Simulation summary

[r2SCAN] α-SnO, nitrogen dopant on an oxygen site next to an oxygen vacancy, net charge -1, near-C2 geometry, strictly C1: mean N–Sn distance (defect N to 4 Sn neighbours) = 2.175 Å, net μ_spin = 0 μ_B